Simulation summary

cubic Ru9Sb8Zn7 [Fm-3m], V_Ru (q = 0), site 32f at 0.38 0.38 0.38, Ru-rich; r²SCAN; formation enthalpy: 0.2 eV
tetragonal As2BaCr2 (101) surface [I4/mmm], outermost layer half a plane of Ba, subsurface Cr; r²SCAN; tensile surface stress τ averaged over in-plane directions: 0.1 N/m
FeAs2 [Pnnm], (010) surface, ending in As over Fe, from the bulk band edges; r²SCAN; valence band maximum below the vacuum level: 5.5 eV
beta-B2O3 [Cmc2_1], Be_B, in the growth that favours it most; r²SCAN with HSE06 band edges; defect formation enthalpy with the Fermi energy at midgap: -1.48 eV
tetragonal Ba2HfO6Ti [P4mm], F_O, site 1b at 0.5 0.5 0.96; r²SCAN with HSE06 band edges (remark: further charges may be stable); zero-phonon energy for hole capture at a centre of charge 0: 3.48 eV; E_rel (h⁺ capture at q = 0): 0.85 eV; mean phonon energy E_ph for capture of a hole by the 0 charge state: 77 meV; lower bound to the Huang-Rhys S factor for hole capture at a centre in charge state 0: 11.0; classical hole capture barrier (q = 0): 2.04 eV; PL peak position for radiative hole capture by the 0 charge state: 2.63 eV
Sr2ScSbO6 [P21/c], Sc on Sb's site; r²SCAN with HSE06 band edges (remark: further charges may be stable); no. of unpaired e⁻ (charge -1): 1; no. of unpaired e⁻ (charge -2): 0.00
tetragonal Ba4Hf3O10 (105) surface [I4/mmm], outermost layer half a plane of Ba2O, subsurface O, from the bulk band edges; HSE06; valence band maximum below the vacuum level: 5.0 eV
phenacite-type Ge3N4, P_N, site 6h at 0.33 0.3 0.25; r²SCAN with HSE06 band edges; spectral width of the emission at T = 300 K (e⁻ capture, initial q = +1): 0.58 eV
LaY0.25In0.75O3 [Pnma], random alloy; r²SCAN; enthalpy of formation: -3.0 eV per atom
tetragonal SSeSr2 (110) surface [P4/mmm], outermost layer SSeSr2, subsurface SSeSr2; r²SCAN+rVV10; tensile surface stress τ averaged over in-plane directions: 0.8 N/m
orthorhombic Ag2CaSe4Si [I222], Eu_Ca, in the growth that favours it most; r²SCAN+rVV10 with HSE06 band edges; defect formation enthalpy with the Fermi energy at midgap: 0.00 eV
tetragonal MoO4Sn (110) surface [I4_1md], outermost layer half a plane of O, subsurface half a plane of O and SnMo; r²SCAN; perpendicular relaxation of the outermost oxygen atoms away from the slab's central plane: -0.14 Å
orthorhombic H2NNa (101) surface, outermost layer H, subsurface Na, from the bulk band edges; HSE06; EA: 1.6 eV
cubic Bi2Mg6NP (100) surface [Fm-3m], outermost layer half a plane of Bi, subsurface Mg; r²SCAN; γ_surf: 1.0 J m⁻²
monoclinic Cl8In2Zn3 [C2/m]; r²SCAN+rVV10; mean atomic volume: 28 A^3/atom
orthorhombic perovskite NiO3Sm (121) surface, outermost layer 4 O, subsurface O; r²SCAN; E_vac − E_F: 5.9 eV
KBi4F13 [I-4], F vacancy, site 2c at 0 0.5 0.25, in the growth that favours it most; r²SCAN with HSE06 band edges (remark: further charges may be stable); defect formation enthalpy with the Fermi energy at midgap: -0.19 eV
CaLaMg [P4/nmm], (101) surface, ending in half a plane of Mg over CaLa; r²SCAN; E_vac − E_F: 3.0 eV
MgCd2Te3 [Cc], Pm on Cd's site, site 4a at 0.0 0.25 0.5, in the growth that favours it most; r²SCAN+rVV10 with HSE06 band edges; formation energy in the +1 charge state with the Fermi level at the valence band maximum: 0.10 eV; formation energy in the 0 charge state with the Fermi level at the valence band maximum: 2.23 eV; formation energy in the -1 charge state with the Fermi level at the valence band maximum: 4.41 eV
zinc blende AsB, diffusion of interstitial carbon, q=-2; r²SCAN (remark: this method missed its lab check); migration energy (at least along the [0 0 1] direction): 1.43 eV
tetragonal Ag2MgS4Sn [I-4], Mn_Sn; r²SCAN with HSE06 band edges (remark: further charges may be stable); (0/+1) level relative to the valence band maximum: 0.49 eV; (0/+1) level's depth below the conduction band minimum: 1.43 eV; (-1/0) level relative to the valence band maximum: 1.09 eV; (-1/0) level's depth below the conduction band minimum: 0.84 eV; (-2/-1) level relative to the valence band maximum: 1.69 eV; (-2/-1) level's depth below the conduction band minimum: 0.24 eV
Ni1.5Fe1.5Ge [Pm-3m], random alloy; r²SCAN; enthalpy of formation: -0.1 eV per atom
hcp Ru [P6_3/mmc], vacancy-assisted diffusion of substitutional silver on ruthenium sites; r²SCAN; migration barrier in all three dimensions: 2.45 eV; peak energy of the highest guest-atom jump: 1.41 eV; activation energy for diffusion (E_a): 4.90 eV; formation energy of a vacancy: 2.89 eV; binding energy between a solute atom and a vacancy (positive if favourable): 0.44 eV
c-Si, H_i-Ge_Si associate; r²SCAN; binding energy E_b (positive if bound) for Ge_Si (q = 0) + H_i (q = +1) ⇌ (Ge_Si–H_i) (q = +1): 0.00 eV; binding energy E_b (positive if bound) for Ge_Si (q = 0) + H_i (q = -1) ⇌ (Ge_Si–H_i) (q = -1): 0.13 eV
4H-SZn [P6_3mc]; r²SCAN; theoretical E_g: 2.7 eV [measured: band gap = 3.85 eV (4H)]
rhombohedral La6MoO12 (21-31) surface [R-3], outermost layer O, subsurface O and 2 O, from the bulk band edges; r²SCAN; EA: 3.0 eV
monoclinic BaO6PV (10-2) surface [P2_1/c], outermost layer O, subsurface O; r²SCAN; perpendicular relaxation of the outermost oxygen atoms away from the slab's central plane: -0.03 Å
monoclinic B2MgO5Sr [P2_1/c], V_B, site 4e at 0.18 0.09 0.43; r²SCAN with HSE06 band edges; (-2/-1) level relative to the valence band maximum: 3.70 eV; (-2/-1) level's depth below the conduction band minimum: 2.92 eV; (-3/-2) level relative to the valence band maximum: 3.80 eV; (-3/-2) level's depth below the conduction band minimum: 2.82 eV
L12 Pt3Y (110) surface [Pm-3m], outermost layer 2 Pt, subsurface YPt; r²SCAN; E_vac − E_F: 4.8 eV
ZnSiAsP [I-42d], random alloy; r²SCAN; average nearest-neighbor distance d(Zn–As): 2.44 Å; average nearest-neighbor distance d(Zn–P): 2.37 Å; average nearest-neighbor distance d(Si–As): 2.35 Å; average nearest-neighbor distance d(Si–P): 2.27 Å
Sc2AsSe [P63/mmc], neutral Sc vacancy, Sc-rich; r²SCAN; formation enthalpy: 2.5 eV
rhombohedral SSb2Te2 [R-3m], F_S, in the growth that favours it most; r²SCAN+rVV10 with HSE06 band edges; defect formation enthalpy with the Fermi energy at midgap: 0.78 eV